Simulation summary

When Nb3TiC2Sn2 [P3m1] is calculated with r2SCAN+SOC, the enthalpy of formation is -0.6 eV per atom.
We ran HSE06 on PtNb2W [Amm2] (remark: doubtful: it includes the strain energy of another functional's geometry) and found that its enthalpy of formation is -0.2 eV per atom.
When GaYbLi [P-6m2] is calculated with MACE-MPA-0 (machine-learned potential), the enthalpy of formation is -0.3 eV per atom.
We ran SevenNet-l3i5 (machine-learned potential) on PdIrFe4Ge2 [P-4m2] (remark: doubtful: it relaxed to a cell whose proportions differ from the given one's by over 8%) and found that its enthalpy of formation is -0.1 eV per atom.
When Ti3VC3N [R3m] is calculated with PBEsol, the enthalpy of formation is -1.1 eV per atom.
When Sn3In2Pd3 [R-3m] is calculated with r2SCAN, the enthalpy of formation is -0.1 eV per atom.
We ran r2SCAN on Cd2SnSTe2 [Imm2] and found that its enthalpy of formation is -0.4 eV per atom.
When Co3Zr [Pm-3m] is calculated with PBEsol, the enthalpy of formation is -0.2 eV per atom.